Ca3CuOsO6 (space group R-3c) / r²SCAN+U / bulk modulus: 117 GPa
Be2P (space group Fm-3m) / r²SCAN / density: 2.35 g/cm³ / energy above competing phases: 484 meV/atom / cohesive energy: 3.45 eV/atom / states at Fermi level: 0.42 per eV per atom